Calculations on the magnesium nickel oxide MgNiO3 (R-3) with r²SCAN yield an electronic permittivity of 7.26, a lowest optical vibration at Γ of 280 cm⁻¹ and a highest vibration at Γ, with the longitudinal shift of 700 cm⁻¹.

Calculations on the thallium strontium bismuth sulfide TlSr2BiS4 (P2/c) with r²SCAN+rVV10 yield an energy of formation of -1.48 eV/atom.

With r²SCAN, we obtain for Na5CuO2Te (P4/mmm) a static permittivity of 7.0.

Calculations on Al2CO (R-3m) with HSE yield a calculated least direct gap of 1.37 eV.

With an optimally tuned hybrid (PBE-based, with a spin-orbit correction), we obtain for tetragonal double perovskite Sr2GaSbO6 a calculated excess of the least direct gap over the band gap, by the optimally tuned hybrid of 0.00 eV.

With r²SCAN, we obtain for the sodium gallium aluminum fluoride NaGa2AlF6 (Fm-3m) an energy of formation of -2.77 eV/atom.

With r²SCAN+rVV10, from the Fermi surface, we obtain for NiGeSi2 (P-3m1) a mean plasma frequency of 3.05 eV.

With HSE06+D3, we obtain for GaSeBr (Pca21) an energy of formation of -0.81 eV/atom.

Calculations on Cs2TeO3 (P-3) with r²SCAN+rVV10 yield a calculated band gap of 3.85 eV.

Calculations on LiAsTe2 (C2/c) with r²SCAN+rVV10 yield an energy of formation of -0.41 eV/atom.

Calculations on AlOCl (Pmmn) with r²SCAN, of the electrons alone yield a birefringence of 0.123 and a refractive index of 1.706.

With PBEsol, with HSE06's band energies, we obtain for the sodium beryllium nitride NaBeN (P-6m2) (carriers: holes) a hole mobility from full matrix elements, along the best axis of 26 cm²/(V s), a hole mobility in the basal plane, where the crystal is tetragonal, trigonal or hexagonal of 26 cm²/(V s), a hole mobility along c, where the crystal is tetragonal, trigonal or hexagonal of 1 cm²/(V s), a weighted hole mobility, the mobility times the density-of-states mass to the power 3/2 of 120 cm²/(V s), a momentum relaxation time of holes of 11 fs and a size of the Seebeck coefficient with 10¹⁸ holes per cm³, by that model of 620 μV/K.

With r²SCAN+rVV10, we obtain for the lithium zinc silicide Li4Zn5Si3 (Amm2) an energy of formation of -0.12 eV/atom.

With r²SCAN, we obtain for AgSn6As2P (R-3m) a mean absorption of a small sphere in water from 700 to 1350 nm of 2.0 μm² per μm³ and a mean absorption of a small sphere in water from 400 to 700 nm of 8.4 μm² per μm³.

Calculations on the sodium cadmium zinc fluoride Na2CdZnF6 (R3) with a switching path (energies and Berry phases in r²SCAN) yield an ideal switching field of 26.9 MV/cm.

With GGA-PBEsol, we obtain for intermetallic ZrTc2Zn (Fm-3m) a net moment of 0.00 μB/atom.

Calculations on the thallium tantalum chloride TlTaCl6 (C2/c) with r²SCAN+rVV10 yield a density of 4.81 g/cm³, an energy above competing phases of -53 meV/atom and a cohesive energy of 3.92 eV/atom.

With r²SCAN, we obtain for intermetallic NaPd2In (I4/mmm) a share of sunlight that a flat surface absorbs of 31 %, a plasmonic quality −ε1/ε2 at 633 nm of 0.80, a reflectance at 633 nm of 65 %, a transmittance of daylight through a film 10 nm thick of 39 %, a contrast of the reflectance between polarisations at 633 nm of 13 points and a ratio of the second-greatest to the greatest of the three principal plasma energies of 0.70.

Calculations on AlB2-type lutetium disilicide with r²SCAN yield a density of 7.14 g/cm³, an energy above competing phases of 138 meV/atom, a cohesive energy of 4.98 eV/atom and a states at Fermi level of 0.59 per eV per atom. When LuSi2 (phase not stated) is measured, the density is 7.81 g/cm³ (X-ray density).

With HSE, we obtain for ordered Ba0.5Sr0.5O (R-3m) a calculated least direct gap of 4.00 eV.

With r²SCAN, we obtain for La2CeO4Cl2 (I4/mmm) a calculated band gap of 2.36 eV.

With HSE, we obtain for the potassium palladium fluoride K3PdF5 (P4/mbm) a calculated least direct gap of 4.70 eV.

Calculations on Sb2O3 (antimony sesquioxide) (Ama2) with r²SCAN+rVV10 yield a net moment of 0.00 μB/atom.

With r²SCAN, we obtain for LiBa4N2F3 (C2/m) a net moment of 0.00 μB/atom.